First-principles data

[DFT-LDA] MoCo7 [#187]: formation energy = -0.01 eV atom⁻¹
[PET-OMat-S (machine-learned potential)] Cd2GeSiAs4 [#1]: formation energy = -0.02 eV atom⁻¹
[HSE06 hybrid DFT] TaCo4Au [#216] (remark: doubtful): formation energy = -0.14 eV atom⁻¹
[HSE06 hybrid DFT] ZrNbNi12Sb2 [#139]: formation energy = -0.23 eV atom⁻¹
[r2SCAN meta-GGA] BaSr2Zn4 [#71]: formation energy = -0.19 eV atom⁻¹
[vdW-DF-cx] IrPtRh4Ni2Al8 [#44] (remark: doubtful: it includes the strain energy of another functional's geometry): formation energy = -0.90 eV atom⁻¹
[HSE06 hybrid DFT] Li3BiS4 [#139] (remark: doubtful: it includes the strain energy of another functional's geometry): formation energy = -0.64 eV atom⁻¹
[DFT (PBEsol)] Li4Cl2IBr [#82]: formation energy = -1.68 eV atom⁻¹